First-principles data

* BaFe2Al9 (space group P6/mmm): DFT-r2SCAN elastic shear modulus 50 GPa, tensile modulus 124 GPa
* anti-Ruddlesden-Popper Ba4Sb2O (space group I4/mmm): DFT-r2SCAN elastic shear modulus 23 GPa, tensile modulus 57 GPa
* NiCu3Ga (space group Cm): DFT-r2SCAN elastic shear modulus 44 GPa, tensile modulus 122 GPa
* Na7Be8MnSiO4(AsO4)7 (space group C2): DFT-r2SCAN elastic shear modulus 42 GPa, tensile modulus 106 GPa
* Bi2Se2S (space group Pnma): r²SCAN+rVV10 elastic shear modulus 13 GPa, tensile modulus 34 GPa
* Be3TeSe2 (space group I-4m2): r²SCAN+rVV10 elastic shear modulus 51 GPa, tensile modulus 125 GPa
* Hf6IrGa2 (space group P-62m): DFT-r2SCAN elastic shear modulus 63 GPa, tensile modulus 163 GPa
* YGe (space group Cmcm): DFT-r2SCAN elastic shear modulus 36 GPa, tensile modulus 93 GPa